Calculated properties

FeRh2Ge (I4/mmm, tetragonal), FM configuration by r2SCAN -> D(E) averaged from about 0.4 eV below to about 0.4 eV above EF 0.445 states/eV per atom, near-EF spin polarization -38.93 %, largest on-site spin moment 3.303 μ_B
IrPt12Ga3 (P4/mmm) by r2SCAN -> D(E) averaged from about 0.4 eV below to about 0.4 eV above EF 0.820 states/eV per atom
VTi5C6 (C2/m), +0.75% biaxial strain in the (100) plane by r2SCAN -> D(E) averaged from about 0.4 eV below to about 0.4 eV above EF 0.242 states/eV per atom, strain energy 1.978 meV/atom, average in-plane normal stress (+ tensile, − compressive) 4.451 GPa
TiNb3S8 (P-3m1) by SOGGA11 -> D(E) averaged from about 0.4 eV below to about 0.4 eV above EF 0.502 states/eV per atom
PtTiNb2S8 (P3m1, trigonal), 1.5 GPa by optB88-vdW -> D(E) averaged from about 0.4 eV below to about 0.4 eV above EF 0.381 states/eV per atom
SnSi6C2Ge5 (R3m), at 4.5 GPa by GFN1-xTB (tight binding) -> D(E) averaged from about 0.4 eV below to about 0.4 eV above EF 0.114 states/eV per atom
AgPtB (P-3m1, trigonal) by HSE12s (remark: doubtful: the cells may differ in a second way, such as a distortion that only some of them made, so their differences needn't come from the stated change) -> D(E) averaged from about 0.4 eV below to about 0.4 eV above EF 0.336 states/eV per atom
Ag2Ga2SSe3 (P1, triclinic), ordered, space group P1, 50% unlike pairs by PBEsol -> D(E) averaged from about 0.4 eV below to about 0.4 eV above EF 0.161 states/eV per atom, total energy with respect to the C2-ordered phase 120.0 meV/atom
Cr3W6Re2 (C2/m, monoclinic) by OFR2 -> D(E) averaged from about 0.4 eV below to about 0.4 eV above EF 0.832 states/eV per atom
LiNbCoAl (P4/nmm) by r2SCAN -> D(E) averaged from about 0.4 eV below to about 0.4 eV above EF 0.658 states/eV per atom
HfZrV6Ge4 (Amm2, orthorhombic), under biaxial strain of -1.2% in the (001) plane by PBEsol (remark: doubtful: the average over energy may be far from the value at the Fermi level itself, and can even change the other way) -> D(E) averaged from about 0.4 eV below to about 0.4 eV above EF 0.548 states/eV per atom
TaW3Te8 (P-6m2, hexagonal) by HSE06 (remark: doubtful) -> D(E) averaged from about 0.4 eV below to about 0.4 eV above EF 0.177 states/eV per atom